Calculated properties

We ran DFT-r2SCAN on the As_Ge defect in GeSi11 in C222 (substitution level 1/4) and found that its substitution energy is 0.41 eV.
When the Cl_O defect in CdO in I4/mcm (substitution level 1/16) is calculated with r2SCAN+D3(BJ), the substitution energy is 1.10 eV.
When the Zn_Pt defect (site 2 of 2) in Pt3Si in Pnma (substitution level 1/24) is calculated with DFT (LDA) (remark: doubtful: it includes the strain energy of another functional's geometry), the substitution energy is 0.32 eV.
We ran DFT-r2SCAN on the Li_Ir defect in A15 V3Ir (substitution level 1/8) and found that its substitution energy is 4.14 eV.
When Ge substituting for P in KNa2Au3P2 in R-3m (1 in 16) is calculated with DFT-r2SCAN, the substitution energy is 1.37 eV.
When Re substituting for Bi in Bi4Si3O12 in I-43d (1 in 8) is calculated with DFT-r2SCAN, the substitution energy is 3.36 eV.
When the N_O defect (1-fold site) in BaH5O3Br in P4/nmm (substitution level 1/12) is calculated with r2SCAN+D3(BJ)-ATM, the substitution energy is 4.77 eV.
We ran DFT-PBEsol on the Bi_Ti defect (8-fold site) in Mn5Si3-type Ti5Si3 (substitution level 1/30) and found that its substitution energy is 4.43 eV.
When Zn substituting for Pd (12-fold site) in Pd7SnP2 in Fmmm (1 in 21) is calculated with DFT-PBEsol, the substitution energy is 1.02 eV.
We ran DFT-PBEsol on the Mn_Pd defect in TaPd2 in Immm (substitution level 1/18) and found that its substitution energy is 1.36 eV.
When the I_Se defect in Pd5HgSe in P4/mmm (substitution level 1/4) is calculated with DFT-HSE06 (remark: doubtful: it includes the strain energy of another functional's geometry), the substitution energy is 1.30 eV.
When the Te_At defect (site 1 of 2) in LaFAt2 in R3m (substitution level 1/14) is calculated with DFT-r2SCAN (remark: doubtful: it includes the strain energy of another functional's geometry), the substitution energy is 2.16 eV.
We ran DFT-HSE06 on the Zn_Nb defect in cubic perovskite BaNbO3 (substitution level 1/8) and found that its substitution energy is 1.17 eV.
When the Y_Ce defect in CeMnNi4 in F-43m (substitution level 1/4) is calculated with DFT-PBEsol, the substitution energy is -0.11 eV.
We ran DFT-HSE06 on Cd substituting for Ga (site 3 of 3) in Ga3Al5P5As3 in Cm (1 in 6) and found that its substitution energy is 1.73 eV.
When the Bi_Ge defect in BaZrGeO5 in C2/c (substitution level 1/4) is calculated with SCAN+rVV10 (remark: doubtful: it includes the strain energy of another functional's geometry), the substitution energy is 4.12 eV.
When the W_Al defect in Ti2AlC MAX phase in P63/mmc (substitution level 1/8) is calculated with DFT-r2SCAN, the substitution energy is 2.61 eV.
When the In_Al defect in AgAlSe2O8 in C2/m (substitution level 1/4) is calculated with vdW-DF3-opt1 (remark: doubtful: it includes the strain energy of another functional's geometry), the substitution energy is 4.09 eV.
We ran PET-OMat-S (machine-learned potential) on the Ta_Hf defect (site 4 of 4) in Hf7C3 in R-3m (substitution level 1/28) and found that its substitution energy is 0.24 eV.
When the Ge_As defect (site 1 of 2) in In4NAs3 in Amm2 (substitution level 1/12) is calculated with DFT-HSE06, the substitution energy is 1.53 eV.
We ran MACE-MPA-0 (machine-learned potential) on the Ca_Mg defect in pyrite-type MgO2 (substitution level 1/16) and found that its substitution energy is -0.52 eV.
We ran PET-OMat-S+D3(BJ) (machine-learned potential) on the Sb_Cd defect (site 1 of 4) in Cd4Zn2S5Se in P3m1 (substitution level 1/12) and found that its substitution energy is 1.97 eV.
When the Zn_Ni defect in Zr2Pt3NiSi4 in P-4m2 (substitution level 1/4) is calculated with mBEEF (remark: doubtful: it includes the strain energy of another functional's geometry), the substitution energy is 1.10 eV.
When C substituting for N (site 4 of 4) in In2Ga3AlN6 in R3 (1 in 12) is calculated with TM (remark: doubtful: it includes the strain energy of another functional's geometry), the substitution energy is 3.26 eV.